* fcc Cu(110) with a thin Ru capping layer prepared by melt-quenching, overlayer of 30 atoms/nm², configurational average (n = 2), 108 Å² surface supercell: LAK + Boltzmann transport (remark: the same calculation in r2SCAN missed its lab check; a learned potential made the layer; so thin a layer can crystallize, which makes the result depend on the cell) 1 − p, with p the Fuchs specularity parameter (0 for specular reflection) 0.815, ⟨Δρ·d⟩ per surface, average over current directions, thick film 10.74 μΩ cm nm, dρ/d(1/t) per surface in the thick-film limit, J ∥ [1-10] 10.54 μΩ cm nm, dρ/d(1/t) per surface in the thick-film limit, J ∥ [001] 10.95 μΩ cm nm
* β-Si<sub>3</sub>N<sub>4</sub>(0001) surface with 6.0 NH<sub>2</sub>/nm² and 6.0 NH/nm², reaction N-H* + N-Si(SiCl3)Cl2* → (N)2Si(SiCl3)Cl* + HCl (later ligand exchange; following N-H* + Si2Cl6 → N-Si(SiCl3)Cl2* + HCl; the grafted Si is bonded to one NH of the surface; SiCl3 = trichlorosilyl), A = 1.50 nm² per surface cell: RPBE//r²SCAN+rVV10 (remark: not checked against measurements) reaction energy to the separated products at the best site found 1.05 eV
* Ge(100)-2×1 with the dangling bond of every dimer atom saturated by one H, etch step (*Ge)GeF3 + HF(g) + HF(g) → *GeH + GeF4(g) + HF(g) (HF breaking the last Ge-Ge back bond, with a second HF as the proton's relay; once the site has reacted with 2 HF), simulation cell of 1.28 nm²: r²SCAN+rVV10 (remark: may include the relief of strain in an etched pit; other bonds change too) new Ge-H bond length in the product 1.79 Å
* O-vacancy defect near the interface of an amorphous Al<sub>2</sub>O<sub>3</sub> film on amorphous SiO<sub>2</sub>, distance to interface 1 = 4.7 Å, in a-SiO<sub>2</sub>, Si coordination number 2: TASK (remark: one site in one model; shallow levels aren't counted) equilibrium trap charge state with E<sub>F</sub> at E<sub>v</sub> of a-Al<sub>2</sub>O<sub>3</sub> 2 e, thermodynamically stable charge state for E<sub>F</sub> at the a-Al<sub>2</sub>O<sub>3</sub> CBM 0.00 e